formula  space group  method  average volume per atom [A^3/atom]
TiSi₂O₆  C222  PBE  15.9
Ba2TiSnO6  Fm-3m  PBE  14.1